amorphous phase of InGaZnO₄ (270 K/ps quench), O atom (neighbours Zn at 1.90 Å (which has 5 O), Zn at 1.95 Å (4 O), Ga at 2.03 Å (6 O), In at 2.14 Å (6 O); 2.55 Å from the defect) at interstitial H (charge -1; as H on metal; nearest metals In at 1.8 Å, Zn at 2.0 Å, Zn at 2.5 Å, Ga at 3.2 Å and Zn at 3.2 Å) / r²SCAN (remark: such values missed their lab check; a learned potential made the glass; usually not the lowest form at this charge; includes a lasting rearrangement of the glass) / oxygen-17 quadrupolar coupling C_Q -2.76 MHz / EFG tensor asymmetry 0.38